{"formula": "amorphous In-Zn oxide (In:Zn = 5:1)", "case": "O atom (bonded to 4 In at 2.10 to 2.37 Å), defect-free, quenched sample 2", "xc": "LAK on r²SCAN geometries", "remark": "such values missed their lab check; a learned potential made the glass", "nuclear quadrupole coupling constant C_Q of ¹⁷O [MHz]": 2.74}
{"formula": "beta-silicon nitride", "case": "defect pair of N-site C and Si-site P (CN–PSi), charge -1, spin 1/2, on the N site with 3 Si at a mean 1.74 Å, about Cs symmetry, nucleus: Si with 4 N at 1.71 to 1.75 Å, 2.91 Å from the atom with the most spin, mean of 2 alike", "xc": "HSE06 hybrid DFT", "remark": "this charge is never the stable one; the isotropic part lacks core polarization", "²⁹Si HFC Axx (principal value of smallest magnitude) [MHz]": -11.4, "intermediate-magnitude principal value of the ²⁹Si hyperfine tensor [MHz]": -12.1, "largest-magnitude principal value of the ²⁹Si hyperfine tensor [MHz]": -13.1}
{"formula": "aluminum arsenide", "case": "interstitial Zn (Zn_i), charge +2, no free-carrier scattering, 1e20 defects/cm³", "xc": "PBEsol (partly with r²SCAN force constants) + T-matrix and Boltzmann transport", "remark": "the same calculation in r2SCAN missed its lab check on dopants that give free carriers; the defect's scattering is probably a little low", "lattice thermal conductivity at room temperature with defect scattering from force-constant changes only (defect mass neglected) [W m-1 K-1]": 44.0}
{"formula": "NiSi", "sg": "Pnma", "case": "Ge on Si's site, rich limits set by the pure elements or spontaneous vacancies, ignoring other compounds", "xc": "optB86b-vdW on r²SCAN geometries", "remark": "not checked against measurements", "E_sol(Ge), Ni-rich, μ_Ge = E_bulk(Ge) [eV]": -0.55, "E_sol(Ge), Si-rich, μ_Ge = E_bulk(Ge) [eV]": 0.43}
{"formula": "MeOH adsorbed on 4H-SiC(0001), with one OH on each top Si atom", "case": "coverage 1.02 per nm², intact", "xc": "r²SCAN+rVV10", "remark": "an idealized termination", "adsorbate charge state from Bader charge analysis (net charge, electron gain negative) [e]": 0.02, "adsorption-induced vacuum level shift [eV]": -0.20}
{"formula": "SiCl3I* → SiCl3* + I* on the Si-terminated NiSi2(111) surface", "xc": "harmonic transition-state theory on r²SCAN+rVV10//rev-vdW-DF2", "remark": "the same calculation in rev-vdW-DF2 missed its lab check on barriers", "log10 kf(200 °C) in s⁻¹": 6.8, "log10 kf(300 °C) in s⁻¹": 7.8, "log10 kf(400 °C) in s⁻¹": 8.5, "log10 kb (s⁻¹ per site, unit coverages) at 300 °C": -4.1, "log10 of the reactive sticking probability at 300 °C": -4.9}
{"formula": "InGaZnO4 with an amorphous structure", "case": "reaction Ga-O + H2 → Ga-H + H-O of one molecule with one Ga-O bond, at one 2.01 Å bond picked as typical, with the attacked Ga bonded to 5 O, and the leaving O to 2 Ga and 2 Zn at angles of 89°, 106° and 126° to the bond", "xc": "transition-state theory on r²SCAN+rVV10", "remark": "not checked against measurements; a learned potential made the glass; other bonds change too; the search is unsure in glasses with a metal; reducing the cations instead may be far more favourable; no tunnelling or back reaction", "log10 of the first-order rate constant in s⁻¹ at 400 °C for a molecule adjacent to the bond": 11.3, "log10 per-bond rate (s⁻¹, equilibrated with 1 bar of gas, 400 °C)": -9.6, "log10 of the first-order rate constant in s⁻¹ at 900 °C for a molecule adjacent to the bond": 12.0, "log10 per-bond rate (s⁻¹, equilibrated with 1 bar of gas, 900 °C)": -2.8}
{"formula": "O vacancy near the amorphous HfO2/amorphous InGaZn4O7 interface", "case": "2.9 Å into the amorphous InGaZn4O7 from interface 2, total charge +2, reaction: H in the O vacancy + H on a nearby anion → the vacancy + H2", "xc": "HISS", "remark": "one path at one site in one model; not checked against measurements", "back-reaction barrier, Eb,rev [eV]": 0.13}
{"formula": "Ge-H bond oxidation by H2O2 in water (SiGe cluster model GeH(SiH3)F-H)", "case": "3 further explicit waters, etchant at 1 mol/L, an alternative to the lowest path found, one-step oxidation", "xc": "ωB97M-V/SMD//B3LYP-D4", "remark": "this method missed its lab check; probably too high, as this functional overestimates saddles with a long O-O bond; ωB97M-V's barriers for Ge and SiGe are far above those from measured etch rates", "Gibbs energy of activation at 25 °C taken as the largest increase from the reactants or any preceding minimum [kJ/mol]": 169.5}
{"formula": "OH⁻ attack on Si(GeH3)2(SiH3)–H (molecular model of SiGe) in water with rupture of the Si–H bond", "case": "3 further explicit waters, etchant at 1 mol/L, associative path", "xc": "PBE0-D3(BJ)/SMD//B3LYP-D4", "remark": "this method missed its lab check; in ωB97M-V/SMD it lies below a neighboring minimum, so is no barrier from that side", "free energy of the H-transfer transition state TS3 relative to the isolated reactants at 25 °C [kJ/mol]": 54.9}
{"formula": "CH3N(CH2)CH3* on Al-terminated Al3Ti(110)", "xc": "rev-vdW-DF2", "remark": "this method missed its lab check", "formation energy E_f with respect to gaseous CH4, NH3 and H2 [eV]": 2.02}
{"formula": "Ga-Zn-O in the amorphous phase (Ga:Zn at. ratio 1:2)", "case": "Zn atom (bonded to 4 O at 1.88 to 2.01 Å), defect-free, quenched sample 1", "xc": "r2SCAN meta-GGA", "remark": "such values missed their lab check; a learned potential made the glass", "C_Q (e²qQ/h) of ⁶⁷Zn [MHz]": -21.4, "electric field gradient asymmetry parameter": 0.20}
{"formula": "pristine GaN (10-10) facet", "case": "surface Ga atom (bonded to 3 N, and to C of the adsorbate; 0.2 Å above the adsorbate-free surface's top heavy atom) beside reacted SiMe3Cl (split into C2H6ClSi (on Ga and N) and CH3 (on Ga)), coverage 1.01 per nm²", "xc": "r²SCAN on r²SCAN+rVV10 geometries", "remark": "other products may be lower", "ground-state QTAIM charge of Ga [e]": 1.50, "Bader charge on core-ionised Ga, counting the hole's positive charge [e]": 1.79}
{"formula": "one adsorbed Ir atom at a B-type step (triangular microfacet) of Ir(111) with an alternating Ir–Al step edge", "xc": "DFT (PBEsol)", "remark": "the same calculation in r2SCAN+rVV10 missed its lab check on metal adatoms; the adatom is metastable, as it's lower once it enters or rearranges the surface; the added element's arrangement is assumed", "E_ads at the step foot (vs. free atom, negative = bound) [eV]": -7.239}
{"formula": "a free-standing (010) film of 6 cation layers cut from polar orthorhombic (Pca21) ZrO2", "case": "polar axis c, with 1 NH3 taken up on each face per 27 Å² cell", "xc": "r²SCAN+rVV10", "remark": "not checked against measurements", "average Bader charge on the cations of cation plane 1, counting inwards from the surface (mean of the two sides) [e]": 2.60, "average Bader charge on the cations of cation plane 2, counting inwards from the surface (mean of the two sides) [e]": 2.67, "average Bader charge on the cations of cation plane 3, counting inwards from the surface (mean of the two sides) [e]": 2.68}
{"formula": "titanium at the Σ11 (113)[1-10] symmetric tilt boundary of body-centered cubic Mo", "case": "substituting for Mo 2.7 Å from the boundary plane, one solute atom per 0.99 nm²", "xc": "r2SCAN meta-GGA", "remark": "this method missed its lab check", "impurity segregation energy with respect to the substitutional position in bulk Mo (negative = attractive) [eV]": 0.07}
{"formula": "Mo(NMe2)4 adsorbed on Si(100)-(2×1), with one OH and one H on each dimer, and every OH on the same side of the row", "case": "coverage 0.85 per nm², intact", "xc": "r²SCAN+rVV10", "remark": "the gap nearly closes, so it's sensitive to the cell and method", "slab deformation energy [eV]": 0.20, "E(adsorbate in adsorbed geometry) − E(relaxed free adsorbate) [eV]": 0.12, "interaction energy between the distorted adsorbate and distorted surface [eV]": -1.16, "Ec^nl contribution to E_ads [eV]": -0.54}
{"formula": "CaMgSi2O6 with an amorphous structure", "case": "reaction Mg-O + H2O → Mg-OH + H-O of one molecule with one Mg-O bond, at one 2.02 Å bond picked for a low transition state and for a low product, with the attacked Mg bonded to 5 O, and the leaving O to 1 Si, 1 Mg and 1 Ca at angles of 88° and 118° to the bond, in the product", "xc": "r²SCAN+rVV10", "remark": "a learned potential made the glass; other bonds change too; the attacked bond doesn't fully break", "attacked-Mg Bader charge [e]": 1.69, "Bader charge of the leaving oxygen [e]": -1.55, "q_Bader(O of the molecule) [e]": -1.45, "Bader charge of the transferred hydrogen [e]": 0.66}
{"formula": "isolated Fe atom on substrate-free 1H-MoSe2 single layer with two side-by-side through-thickness Se divacancies", "xc": "RPBE on r²SCAN+rVV10 geometries", "remark": "the same calculation in r2SCAN+rVV10 missed its lab check", "binding energy at the global-minimum site with respect to the free atom, positive if bound [eV]": 3.62, "relative energy of the permeation transition state (reference: isolated atom) [eV]": -3.15, "energy relative to an adatom on the pristine sheet at its deepest site [eV]": -2.45, "ETS for penetration vs. adatom on the pristine sheet [eV]": -1.98}
{"formula": "tungsten", "sg": "#229", "case": "isolated 0.73 nm thick (111) slab, 8 atomic layers", "xc": "RPBE on rescaled r²SCAN geometries", "remark": "this method missed its lab check on elements' work functions", "electron work function [eV]": 4.13}
{"formula": "pristine Cu(111)", "case": "Hf(NO3)4 adsorbed on a full inhibitor layer of acetylacetone (enol) (bound by Hacac → C5H7O2* + ½ H2; 2.7 per nm²), less one molecule per cell,, 1.48 nm² cell, gas at 10 Pa", "xc": "transition-state theory on r²SCAN+rVV10", "remark": "not checked against measurements; with estimated vibrations", "log10(equilibrium coverage) of the molecularly adsorbed species at 250 °C, as a fraction of sites and with reactions neglected": 0.0}
{"formula": "alpha-quartz silicon dioxide", "case": "Si-site B (BSi), net spin 2 μB at charge +1 and 1 μB at charge 0, in a metastable form at charge 0", "xc": "HSE06 hybrid DFT", "remark": "the same atoms are lower as another defect; the carrier changes its orbital on the way; from an extrapolated curve; such barriers missed their lab check, and real ones can be far lower", "classical hole trapping barrier from configuration-coordinate potential energy curves, defect charge 0 before capture [eV]": 0.10, "Marcus-theory energy barrier to hole capture, initial charge 0 [eV]": 0.11}
{"formula": "dissociative (e,2e) reaction of gas-phase SnOI2 leading to atomic O and rearranged SnI2⁺", "xc": "PBE0-D3(BJ)//ωB97X-D3(BJ)", "remark": "not checked against measurements", "reaction threshold energy from thermochemistry at 0 K [eV]": 11.05}
{"formula": "amorphous Ta2O5 with 4.7 OH per nm²", "case": "reaction Hf(NMe2)4 → HfC8H24N4(H2)* (in which the surface's O-H bond parts, with what it took from the surface in brackets; Hf(NMe2)4 = tetrakis(dimethylamido)hafnium) at a full inhibitor layer of trimethoxy(propyl)silane (bound by Si(nPr)(OMe)3 + H* → SiC5H13O2* + CH4O; 1.6 per nm²), less one molecule per cell,, 1.27 nm² cell", "xc": "r²SCAN+rVV10", "remark": "not checked against measurements; one patch of a glass that a learned potential made; the slab has a lower form", "ΔE, separated reactants → adsorbed products [eV]": -1.94}
{"formula": "one chromium atom on an unsupported 1H-NbS2 monolayer with a pair of sulfur vacancies stacked directly above one another in the two faces", "xc": "rev-vdW-DF2", "remark": "the same calculation in r2SCAN+rVV10 missed its lab check", "relative energy of the permeation transition state (reference: isolated atom) [eV]": -1.62, "transition-state energy for passing through the sheet, relative to bulk Cr [eV]": 2.72, "ETS for penetration vs. adatom on the pristine sheet [eV]": 2.41}
{"formula": "gas-phase dissociative ionization e⁻ + Hf(vinyl)(OMe)3 → Hf(vinyl)(OMe)2 + OCH3⁺ (rearranged) + 2 e⁻", "xc": "r²SCAN-D4//ωB97X-D3(BJ)", "remark": "not checked against measurements", "reaction threshold energy from thermochemistry at 0 K [eV]": 12.46}
{"formula": "P(SH)⁻(g) → P(g) + SH⁻(g)", "xc": "ωB97M-V//ωB97X-D3(BJ)", "remark": "not checked against measurements", "E_diss at 0 K [eV]": 1.87}
{"formula": "amorphous TiO2 surface bearing 4.1 OH groups per nm²", "case": "MoOCl4 adsorbed, 1.46 nm² cell", "xc": "rev-vdW-DF2//r²SCAN+rVV10", "remark": "not checked against measurements; one patch of a glass that a learned potential made", "energy of molecular adsorption, with negative values meaning bound [eV]": -0.98}
{"formula": "reaction Si(OH)F2-OSiH3 + CH3COOH (aq, Si-O cleavage, SiO2 cluster model)", "case": "3 further explicit waters, etchant at 1 mol/L, an alternative to the lowest path found, associative path", "xc": "PBE0-D3(BJ)/SMD//B3LYP-D4", "remark": "this method missed its lab check", "Gibbs energy of activation at 25 °C taken as the largest increase from the reactants or any preceding minimum [kJ/mol]": 78.4}
{"formula": "neutral Br atom interacting with a neutral Xe atom in vacuum", "case": "lowest electronic state found, relative to the separate atoms", "xc": "scalar-relativistic CCSD(T)", "remark": "not checked against measurements", "two-body interaction energy at 0.8 Å separation [eV]": 580.0, "two-body interaction energy at 0.9 Å separation [eV]": 366.5, "two-body interaction energy at 1 Å separation [eV]": 242.0, "two-body interaction energy at 1.1 Å separation [eV]": 165.3, "two-body interaction energy at 1.2 Å separation [eV]": 114.6, "two-body interaction energy at 1.3 Å separation [eV]": 79.82}
{"formula": "amorphous Al2O3 with 7.2 OH per nm²", "case": "pentanenitrile adsorbed, 1.11 nm² cell", "xc": "transition-state theory on optB88-vdW//r²SCAN+rVV10", "remark": "not checked against measurements; one patch of a glass that a learned potential made; the slab has a lower form", "Arrhenius parameter Ea of molecular desorption at 250 °C [eV]": 1.17, "log10(k_des/s⁻¹) for molecular desorption at 150 °C": 3.8, "log10(k_des/s⁻¹) for molecular desorption at 250 °C": 6.5, "log10(k_des/s⁻¹) for molecular desorption at 350 °C": 8.3, "log10(k_des/s⁻¹) for molecular desorption at 450 °C": 9.5}
{"formula": "tantalum monocarbide", "sg": "#225", "case": "Ta-site Ni (NiTa)", "xc": "optB86b-vdW on r²SCAN geometries", "remark": "not checked against measurements", "heat of solution of nickel (references: bulk Ni and bulk Ta) [eV]": 3.66}